[DFT-r2SCAN] hexagonal TiSSe (space group P63mc, No. 186), sheet, layer number N = 1: VBM depth below vacuum = 6.49 eV
[rev-vdW-DF2] monoclinic Hf2PS2Cl (space group Pm, No. 6), sheet, 4 ML (remark: doubtful): VBM depth below vacuum = 5.57 eV